DFT results

With HSEsol, we obtain for ZrScTi₂V₂Ru₂ (P-4m2, No. 115) an average DOS within approximately ±0.4 eV of the Fermi level of 0.315 states/eV per atom and a largest atomic spin magnetic moment of 2.542 μ_B.

With TM, we obtain for VPtS3Se (P3m1) (spins alternating (0001) planes) an average DOS within approximately ±0.4 eV of the Fermi level of 0.379 states/eV per atom and a largest atomic spin magnetic moment of 1.175 μ_B.

With LDA, we obtain for C8H7Cl4N2O2 (P21/m) (at 4.5 GPa) an average DOS within approximately ±0.4 eV of the Fermi level of 0.031 states/eV per atom.

Calculations on MoPtGe (Pnma) with r2SCAN yield an average DOS within approximately ±0.4 eV of the Fermi level of 0.669 states/eV per atom, a modulus of rigidity (Hill average) of 76.38 GPa, a VRH-averaged elastic modulus E of 206.0 GPa, a Hill-averaged Poisson ratio of 0.349, a speed of sound (longitudinal, polycrystalline) of 4.986 km s⁻¹ and a transverse sound velocity vt of the polycrystalline aggregate of 2.402 km s⁻¹.